DFT results

At the PET-OMat-S (machine-learned potential) level, BaSn$_{2}$ (space group P$\bar{3}$m1, No. 164) shows a C$_{44}$ of 23.81 GPa, a ν$_{VRH}$ of 0.260, a longitudinal sound velocity v$_{l}$ (polycrystalline) of 2.987 km/s, a v$_{t}$ (polycrystal) of 1.702 km/s and a Debye temperature (elastic) of 169.5 K.
At the LDA level, MnPTe$_{3}$ (space group C2/m, No. 12) shows an electronic density of states near the Fermi level (within about 0.2 eV) of 0.466 states/eV per atom and a maximum spin magnetic moment on a single atom of 2.378 μ_B.